{"formula": "In2TeS", "sg": "Fdd2", "xc": "PBEsol", "conduction-band effective mass [m₀]": 0.48}
{"formula": "Cd3ZnS2Se2", "sg": "Pm, monoclinic", "case": "(001) in-plane biaxial strain of +2.4%, no out-of-plane cell relaxation", "xc": "PBEsol", "conduction-band effective mass [m₀]": 0.08}
{"formula": "MgZnHgTe3", "sg": "Imm2, orthorhombic", "case": "biaxial ε_∥ = -1%, (001) plane", "xc": "r²SCAN", "conduction-band effective mass [m₀]": 0.10}
{"formula": "ordered AlSe0.75S0.25", "sg": "P3m1, trigonal", "xc": "PBE+D3", "conduction-band effective mass [m₀]": 0.73}
{"formula": "Zn2GaAl3O8", "sg": "R-3m", "xc": "WC", "conduction-band effective mass [m₀]": 0.31}
{"formula": "Ag5PS4Cl2", "sg": "Amm2, orthorhombic", "case": "(010) in-plane biaxial strain of +1.6%, no out-of-plane cell relaxation", "xc": "PBE", "conduction-band effective mass [m₀]": 0.24}
{"formula": "NaAgS", "sg": "Pnma, orthorhombic", "case": "under an applied pressure of 8 GPa", "xc": "PBE", "remark": "doubtful: the gap is so narrow that the bands may be inverted", "conduction-band effective mass [m₀]": 0.10}
{"formula": "Sr2ZrSnO6", "sg": "I4/m, tetragonal", "case": "biaxial ε_∥ = +2%, (110) plane", "xc": "PBE", "remark": "doubtful", "conduction-band effective mass [m₀]": 0.46}
{"formula": "2H-WSSe", "sg": "P63mc", "xc": "PBE", "conduction-band effective mass [m₀]": 0.47}
{"formula": "MgVAsO6", "sg": "Cm, monoclinic", "case": "under an applied pressure of 1.5 GPa", "xc": "GLLB-SC", "remark": "doubtful", "conduction-band effective mass [m₀]": 3.22}
{"formula": "Mg3B2O6", "sg": "Pnnm", "xc": "PBEsol", "conduction-band effective mass [m₀]": 0.44}
{"formula": "ordered Al0.25In0.75N", "sg": "Cm, monoclinic", "case": "biaxial ε_∥ = -0.75%, (010) plane", "xc": "LDA", "conduction-band effective mass [m₀]": 0.09}
{"formula": "Mg2PbZnTe4", "sg": "R3m, rhombohedral", "case": "constrained to the Mg2HgZnTe4 lattice", "xc": "LDA", "conduction-band effective mass [m₀]": 0.19}
{"formula": "K2Li8TaNbO10", "sg": "P1, triclinic", "case": "biaxial ε_∥ = +0.8%, (010) plane", "xc": "r²SCAN", "remark": "doubtful", "conduction-band effective mass [m₀]": 5.44}
{"formula": "3C-SiC", "case": "-1.5% [001] uniaxial strain, lateral dimensions fixed", "xc": "PBE", "remark": "doubtful: the result may have an error that comes from the set-up or the analysis", "conduction-band effective mass [m₀]": 0.30, "expt.": "unstrained SiC (zincblende, F-43m): electron mass 0.31 m_e"}
{"formula": "Ge3Si3N8", "sg": "Imm2", "case": "-2% biaxial strain in the (001) plane", "xc": "GLLB-SC", "conduction-band effective mass [m₀]": 0.38}
{"formula": "WMoSe2Te2", "sg": "Cm, monoclinic", "xc": "rev-vdW-DF2", "conduction-band effective mass [m₀]": 0.51}
{"formula": "Al4PAs3", "sg": "Pmm2", "xc": "r²SCAN+D3(BJ)", "conduction-band effective mass [m₀]": 0.30}
{"formula": "ordered In0.5Al0.5Sb", "sg": "P3m1, trigonal", "case": "uniaxial strain ∥ [11-20]: +2%", "xc": "r²SCAN", "conduction-band effective mass [m₀]": 0.12}
{"formula": "GeMoN2F4", "sg": "Amm2, orthorhombic", "xc": "PW91", "remark": "doubtful", "conduction-band effective mass [m₀]": 3.86}
{"formula": "Zr2As3PS12", "sg": "Pm, monoclinic", "xc": "PBEsol", "conduction-band effective mass [m₀]": 0.82}
{"formula": "LiSbO2", "sg": "P3m1, trigonal", "case": "under an applied pressure of 2 GPa", "xc": "PBE+D3(BJ)", "remark": "doubtful", "conduction-band effective mass [m₀]": 1.68}
{"formula": "W2Mo2S5Te3", "sg": "Cm, monoclinic", "case": "biaxial ε_∥ = -0.75%, (010) plane", "xc": "PBE+D3(BJ)", "remark": "doubtful", "conduction-band effective mass [m₀]": 0.60}
{"formula": "AgAlGe2O6", "sg": "R-3", "xc": "PW91", "conduction-band effective mass [m₀]": 0.37}